First-principles data

r2SCAN+rVV10 run on HCl adsorbed on fluorinated bixbyite Y2O3(111) with 3.1 bridging F per nm², non-dissociative adsorption, θ = 0.52 nm⁻² (remark: at best metastable, as a reacted form is lower in r2SCAN+rVV10) finished: shortest bond from adsorbate Cl to surface Y = 3.26 Å, largest change in Cl-H bond length on adsorption = 0.009 Å